Simulation summary

[HSE06 hybrid DFT] SnSi7 [P3m1] (remark: doubtful): calculated band-gap energy = 0.23 eV